{"compound": "ErZrBi", "space_group": "P4/nmm", "system": "external pressure of 6 GPa", "method": "HSE06 hybrid DFT", "remark": "doubtful", "DOS within ~0.2 eV of EF [states/eV per atom]": 1.156}
{"compound": "Zr5Te4", "space_group": "I4/m", "method": "rSCAN", "DOS within ~0.2 eV of EF [states/eV per atom]": 0.589}
{"compound": "NbF4", "space_group": "I4/mmm", "system": "+3% biaxial strain in the (001) plane", "method": "DFT-LDA", "DOS within ~0.2 eV of EF [states/eV per atom]": 0.590, "strain-induced change in total energy [meV atom⁻¹]": 23.93, "average in-plane stress (σxx + σyy)/2 (tensile > 0) [GPa]": 9.973}
{"compound": "ScSi2", "space_group": "Cmcm", "method": "OFR2", "DOS within ~0.2 eV of EF [states/eV per atom]": 0.380}
{"compound": "PdPtNi4B2", "space_group": "Amm2", "method": "OFR2", "DOS within ~0.2 eV of EF [states/eV per atom]": 0.657}
{"compound": "Mg4Sc5Ni", "space_group": "P4/mmm", "system": "under uniaxial strain of +2% in the [001] direction", "method": "HSE06 hybrid DFT", "DOS within ~0.2 eV of EF [states/eV per atom]": 0.586, "strain-induced change in total energy [meV atom⁻¹]": 1.321, "tension-positive uniaxial stress [GPa]": 0.864}
{"compound": "Ge3S2Te4", "space_group": "P3m1", "system": "under biaxial strain of +1% in the (0001) plane", "method": "DFT-LDA", "DOS within ~0.2 eV of EF [states/eV per atom]": 0.671}
{"compound": "Mg4RhPdGe2", "space_group": "P-6m2", "method": "SG4", "DOS within ~0.2 eV of EF [states/eV per atom]": 0.185}
{"compound": "Fe8Ag", "space_group": "I4/mmm", "method": "EV93", "DOS within ~0.2 eV of EF [states/eV per atom]": 0.780, "electron spin polarization in an energy window around EF [%]": -53.09, "maximum local spin moment [μB]": 2.565}
{"compound": "ZrScB4", "space_group": "P6/mmm", "method": "r2SCAN meta-GGA", "DOS within ~0.2 eV of EF [states/eV per atom]": 0.229}
{"compound": "CuAl3", "space_group": "P63/mmc", "system": "on the lattice of RhAl3", "method": "DFT (PBEsol)", "DOS within ~0.2 eV of EF [states/eV per atom]": 0.401}
{"compound": "K2WF6", "space_group": "P-62m", "method": "PBEsol+SOC", "DOS within ~0.2 eV of EF [states/eV per atom]": 0.613}